DFT results

Compound & Symmetry & System & Theory & Remark & Result \\
\hline
melt-quenched amorphous InGaZnO$_4$ (quench rate 3 K/ps) & - & O atom (bonded to 1 In and 2 Ga at 1.89 to 2.09 Å), defect-free quenched configuration #8 & r²SCAN & such values missed their lab check; a learned potential made the glass & ¹⁷O quadrupolar coupling constant C_Q 3.81 MHz; quadrupolar asymmetry 0.43 \\
substitutional chlorine impurity (Cl_O) in amorphous In-Ga-Zn-O of composition In:Ga:Zn = 1:3:2 & - & oxygen site, original nearest neighbors: Ga 1.89 Å, Zn 1.99 Å, Zn 1.99 Å, Zn 2.00 Å & r²SCAN & a learned potential made the glass; not checked against measurements; one site in one model; in a larger cell the conduction band may take its electrons; the ion has left its site, so it's more like an interstitial near a neutral vacancy; includes a lasting rearrangement of the glass & E$_c$ − ε(+1/-1) -0.93 eV \\
monoclinic ZrO2 & P21/c & Te on O's site, charge 0, on the O site with 3 Zr at 2.05 to 2.16 Å, atom: O with 4 Zr at 2.05 to 2.28 Å, 4.4 Å from the defect & r²SCAN & - & ground-state q$_{Bader}$(O) -1.33 e; Bader charge difference Δq of O (defective minus pristine crystal) 0.03 e \\
gas-phase ion-pair formation e⁻ + CF2=CH → CF2⁺ + CH⁻ + e⁻ & - & parent molecule: 2,2-difluorovinyl radical & B2GP-PLYP-D3(BJ)//ωB97X-D3(BJ) & not checked against measurements & thermodynamic energy threshold E$_{thr}$ at 0 K 14.99 eV \\
Ni(tmeda)Cl adsorbed on Ni-terminated δ-Ni2Si(100) (axes b < a < c) & - & tmeda: tetramethylethylenediamine & optB88-vdW//rev-vdW-DF2 & the same calculation in rev-vdW-DF2 missed its lab check; some starts fell apart, so it may be short-lived & formation energy (reference states: Ni(s), CH$_4$(g), NH$_3$(g), HCl(g), H$_2$(g)) 2.31 eV \\
H adatom layer on the (211) face of rhodium & - & surface cell area 1.07 nm² & rev-vdW-DF2 & - & work function at an adsorbate density of 20.6 nm⁻² 5.53 eV; adsorbate Bader charge, averaged over the adlayer, at 20.6 adsorbates/nm² -0.10 e; work function at an adsorbate density of 22.5 nm⁻² 5.49 eV; adsorbate Bader charge, averaged over the adlayer, at 22.5 adsorbates/nm² -0.10 e; work function at an adsorbate density of 23.4 nm⁻² 5.37 eV; adsorbate Bader charge, averaged over the adlayer, at 23.4 adsorbates/nm² -0.09 e \\
the aqueous cleavage of the Zr-O bond of Zr(OH)2F-OZr(OH)3 (a cluster model of ZrO2) by F⁻ & - & 3 further explicit waters, etchant at 1 mol/L, an alternative to the lowest path found, a path on which the metal first binds the new group & LC-ωPBE-D3(BJ)/SMD//B3LYP-D4 & this method missed its lab check; the metal has fewer neighbors than in many solids, so may react far more easily than its film; the metal may hold too few waters; ωB97M-V's barriers on metals are below measured ones; forms with a further bridge, which can be much lower, were left out & ΔG‡ at 25 °C (maximum rise in G from the reactants or any prior minimum) 57.5 kJ/mol \\
isolated neutral Mn–Hf atom pair & - & lowest-energy state found, separate α and β spatial orbitals & scalar-relativistic r2SCAN & - & net number of unpaired electrons at 0.3 Å 3; net number of unpaired electrons at 0.35 Å 3; net number of unpaired electrons at 0.4 Å 3; net number of unpaired electrons at 0.45 Å 1; net number of unpaired electrons at 0.5 Å 1; net number of unpaired electrons at 0.6 Å 1 \\
diamond (C) & - & O$_{C}$ defect, charge +1, spin 1/2, about C3v symmetry, nucleus: O with 3 C at 1.53 Å, part of the defect, 2.11 Å from the atom with the most spin & HSE06 & - & ¹⁷O hyperfine coupling (A$_{xx}$ + A$_{yy}$ + A$_{zz}$)/3 -190 MHz; uniaxial hyperfine constant b of the oxygen-17 nucleus (A∥ = a + 2b) -11.0 MHz; ¹⁷O quadrupole coupling constant 13.0 MHz; η$_{EFG}$ 0.00; Voronoi spin population of the atom 0.084 electrons; l = 0 projected spin population in the atom's PAW sphere 0.019 electrons \\
P42/nmc-phase HfO$_2$ whose cation sites are 12.5% Al and whose O sites are 3.12% vacant, the vacancies compensating the dopant & - & stress-free, Hf$_{28}$Al$_4$O$_{62}$ SQS supercell, one configuration & PBEsol & the same calculation in r2SCAN+rVV10 missed its lab check; a more distorted form of the stress-free polar phase is lower; the tetragonal cell is distorted, and is tetragonal only on average & energy referenced to the polar Pca21 structure -45.7 meV per formula unit \\
amorphous In-Ga-Zn oxide (In:Ga:Zn = 2:1:2) & - & O vacancy (charge +1) & r²SCAN & not checked against measurements; a learned potential made the glass; such forms are almost never the stable ones; some sites may ionize in a larger cell; some sites aren't minima in HSE06 & standard deviation of the full EPR spectrum due to In, Ga and H hyperfine coupling, averaged over 24 sites 138.7 mT; minimum standard deviation of the full EPR spectrum due to In, Ga and H hyperfine coupling among 24 sites 25.3 mT; largest overall EPR linewidth (standard deviation) from In, Ga and H hyperfine interactions across 24 sites 482.0 mT; 1σ variation in the total rms hyperfine broadening of the ESR spectrum by In, Ga and H nuclei over 24 sites 135.0 mT \\
gas-phase dissociative ionization e⁻ + SiF(NHMe) → SiF⁺ + NHMe + 2 e⁻ & - & - & ωB97M-V//ωB97X-D3(BJ) & not checked against measurements & thermodynamic energy threshold E$_{thr}$ at 0 K 11.60 eV \\
gaseous AlH(NMe3)⁺ & - & doublet, cation of: hydrido(trimethylamine)aluminium & ωB97X-D3(BJ) & - & vibrational zero-point energy 3.535 eV \\
gas-phase ion-pair dissociation e⁻ + SiHClI → SiHI⁺ + Cl⁻ + e⁻ & - & - & r2SCAN-D4//ωB97X-D3(BJ) & not checked against measurements & thermodynamic energy threshold E$_{thr}$ at 0 K 8.59 eV \\
H loss from CH$_3$NH* to give CH$_3$N* and H* on the Si-terminated (210) facet of TiSi (axis convention b < c < a) & - & - & harmonic transition-state theory on optB88-vdW//rev-vdW-DF2 & the same calculation in rev-vdW-DF2 missed its lab check on barriers & log10 of the forward rate coefficient in s⁻¹ at 200 °C 6.2; log10 of the forward rate coefficient in s⁻¹ at 300 °C 7.5; log10 of the forward rate coefficient in s⁻¹ at 400 °C 8.3; base-10 logarithm of the per-site reverse rate constant in s⁻¹ at 300 °C and unit coverages 1.7 \\
dissociation of adsorbed Ti(C$_6$H$_6$)$_2$ into adsorbed Ti(C$_6$H$_6$) and C$_6$H$_6$ on the Al-terminated Al$_3$Ti(110) surface & - & - & RPBE//rev-vdW-DF2 & DFT didn't follow the whole path & transition-state energy relative to the gas-phase reactant 0.93 eV \\